Calculated properties

- C9H9BrO (P21/c): r2SCAN+rVV10 formation energy -0.14 eV per atom
- CsRbTlBr3 (P21/m): r2SCAN+rVV10 formation energy -1.62 eV per atom
- Ce2Rh2Ga (C2/c): r²SCAN formation energy -0.83 eV per atom
- EuNH (Pnma): r²SCAN formation energy -0.86 eV per atom
- Rb3CaPb2Br9 (P-3m1): r2SCAN+rVV10 formation energy -1.64 eV per atom
- Pt2RhS6 (C2/m): r2SCAN+rVV10 formation energy -0.41 eV per atom
- CsLuZnSe3 (Cmcm): r2SCAN+rVV10 formation energy -1.62 eV per atom
- CaPd(PO4)2 (P-3): r²SCAN formation energy -2.09 eV per atom